Calculated properties

compound & space group & case & lab value & theory & remark & result \\
\hline
tetragonal silver chloride AgCl & P4$_2$/mnm & - & AgCl (Fm-3m): smallest direct gap = 5.15 eV & HSE06 & - & calculated lowest direct band-gap energy E$_{dir}$ 2.528 eV \\
trigonal indium gallium antimonide InGa$_3$Sb$_4$ & P3m1 & neutral missing antimony atom (VSb) (site 4 of 4), 32-atom supercell & - & r2SCAN & - & calculated HOMO-LUMO energy gap ΔE$_{HL}$ 0.000 eV \\
tetragonal calcium lanthanum yttrium carbide CaLa$_3$Y$_4$C$_{16}$ & I4mm & - & - & PBEsol & - & electronic density of states near the Fermi level (within about 0.4 eV) 0.253 states/eV per atom; formation energy referenced to the P4/nmm phases of LaYC$_4$ and CaYC$_4$ 2.147 meV atom⁻¹ \\
triclinic Ti-Ta-Rh compound Ti$_8$Ta$_2$Rh & P-1 & - & - & r2SCAN & - & electronic density of states near the Fermi level (within about 0.4 eV) 1.213 states/eV per atom \\
monoclinic Hg$_2$Zn$_3$Se$_2$S$_2$Te & Pm & - & - & r2SCAN & - & mass per unit volume 6.247 g/cc; mean distance to the closest neighbouring atom 2.463 Å; lattice parameter a 7.149 Å; lattice parameter b 4.137 Å; c 17.19 Å; lattice angle β of the conventional cell 98.03 degrees \\
monoclinic Mg-La-In compound Mg$_2$La$_3$In$_4$ & C2/m & (001) slab, t$_{film}$ = 17.2 Å & - & r2SCAN+SOC & doubtful: it includes the strain energy of another functional's geometry & γ$_{surf}$ 0.7 J/m2 \\
Au7Ag5 & C2/m & (010) surface, 8.6 Å film & - & PBEsol & - & work function Φ 4.9 eV \\
orthorhombic Mg-Zr-Ga compound Mg$_3$Zr$_2$Ga$_3$ & Pmmm & neutral missing magnesium atom (VMg) (site 2 of 3), 32-atom supercell & - & r2SCAN & - & electronic density of states near the Fermi level (within about 0.4 eV) 0.344 states/eV per atom \\
Hf3GeCN & P-3m1 & O substituting for N, 12.5% O & - & optPBE-vdW & - & electronic density of states near the Fermi level (within about 0.4 eV) 0.330 states/eV per atom \\
Hf2Mn3Ge & P63/mmc & - & - & PBEsol & - & volume 14 Å³/atom \\
AuCr4GaS8 & F-43m & neutral Cr vacancy, 28-atom cell & - & WC & not the ground state & net spin magnetization integrated over the cell 17.99 μ_B; maximum site-projected spin moment 3.013 μ_B \\
K2OsO2Cl4 & I4/mmm & (101) surface, 10.8 Å film & - & LDA & - & CBM depth below vacuum 4.5 eV \\
monoclinic Au-Sn compound Au$_3$Sn$_4$ & C2/m & (100) slab, t$_{film}$ = 3.8 Å & - & WC & doubtful: it includes the strain energy of another functional's geometry & γ$_{surf}$ 0.9 J/m2 \\
trigonal lanthanum bismuth selenide La$_3$Bi$_2$Se & P-3m1 & - & - & r2SCAN & - & volume 34 Å³/atom \\
CaO2 & Immm & (001) surface, 6.8 Å film & - & HSE06 & - & γ$_{surf}$ 0.7 J/m2 \\
orthorhombic hafnium titanium copper telluride Hf$_5$TiCuTe$_2$ & Amm2 & - & - & r2SCAN & - & volume 20 Å³/atom \\